First-principles data

hexagonal Co3V9Ge7 (P-6); PBE; volume per atom 13.7 Å³ per atom